Simulation summary

At the PBEsol+U+V level, CuF$_{7}$TiTl [P$\bar{1}$] (element: Cu) shows a mean U by linear response of 8.93 eV, a mean V to the ligands by linear response of 1.08 eV and a d share of the valence-band top by PBEsol+U+V of 2 %.

According to PBEsol+U+V, RbMn2P2H [I4mm, no. 107] (element: Mn) has a mean U by linear response of 5.69 eV, a mean V to the ligands by linear response of 0.36 eV and a d share of the valence-band top by PBEsol+U+V of 26 %.

At the PBEsol+U+V level, LiMnO2 [Cm] (element: Mn) shows a mean U by linear response of 6.46 eV, a mean V to the ligands by linear response of 1.04 eV and a d share of the valence-band top by PBEsol+U+V of 24 %.

At the PBEsol+U+V level, CoFeO$_{4}$Rb$_{2}$ [Pc] (element: Co) shows a mean U by linear response of 7.21 eV, a mean V to the ligands by linear response of 1.70 eV and a d share of the valence-band top by PBEsol+U+V of 20 %.

According to PBEsol+U+V, F$_{6}$KV$_{2}$ [P4/mmm] (element: V) has a mean U by linear response of 6.26 eV, a mean V to the ligands by linear response of 1.62 eV and a d share of the valence-band top by PBEsol+U+V of 81 %.

According to PBEsol+U+V, Cl$_{6}$MnNaRb$_{2}$ [I4/m] (element: Mn) has a mean U by linear response of 6.76 eV, a mean V to the ligands by linear response of 0.56 eV and a d share of the valence-band top by PBEsol+U+V of 3 %.

According to PBEsol+U+V, CuMn(CO3)2 [P-1] (element: Cu) has a mean U by linear response of 9.50 eV, a mean V to the ligands by linear response of 0.97 eV and a d share of the valence-band top by PBEsol+U+V of 19 %.

At the PBEsol+U+V level, cubic caesium silver iron chloride (element: Fe) shows a mean U by linear response of 5.53 eV and a mean V to the ligands by linear response of 0.38 eV.

According to PBEsol+U+V, F$_{6}$FeLi [R$\bar{3}$] (element: Fe) has a mean U by linear response of 5.28 eV, a mean V to the ligands by linear response of 0.68 eV and a d share of the valence-band top by PBEsol+U+V of 1 %.

At the PBEsol+U+V level, 2H-barium cobaltate (element: Co) shows a mean U by linear response of 8.53 eV, a mean V to the ligands by linear response of 1.20 eV and a d share of the valence-band top by PBEsol+U+V of 4 %.

At the PBEsol+U+V level, AgCrF$_{3}$ [C2/c] (element: Cr) shows a mean U by linear response of 6.85 eV, a mean V to the ligands by linear response of 1.07 eV and a d share of the valence-band top by PBEsol+U+V of 68 %.

At the PBEsol+U+V level, MoO$_{4}$Ta [I4$_{1}$md] (element: Mo) shows a mean U by linear response of 4.75 eV, a mean V to the ligands by linear response of 1.14 eV and a d share of the valence-band top by PBEsol+U+V of 50 %.

According to PBEsol+U+V, rock-salt cobaltous oxide [Fm$\bar{3}$m] (element: Co) has a mean U by linear response of 7.05 eV, a mean V to the ligands by linear response of 0.64 eV and a d share of the valence-band top by PBEsol+U+V of 25 %.

At the PBEsol+U+V level, Mn$_{3}$O$_{6}$Os [P1] (element: Os) shows a mean U by linear response of 4.12 eV, a mean V to the ligands by linear response of 0.94 eV and a d share of the valence-band top by PBEsol+U+V of 32 %.

According to PBEsol+U+V, hexagonal FeInO$_{3}$ (element: Fe) has a mean U by linear response of 6.25 eV, a mean V to the ligands by linear response of 1.21 eV and a d share of the valence-band top by PBEsol+U+V of 17 %.

At the PBEsol+U+V level, F$_{5}$MnRb$_{2}$ [P4/mmm] (element: Mn) shows a mean U by linear response of 5.34 eV, a mean V to the ligands by linear response of 1.40 eV and a d share of the valence-band top by PBEsol+U+V of 45 %.